Computed values

1. InGaPAs [R3m]: HSE06@PBE calculated direct band gap 0.737 eV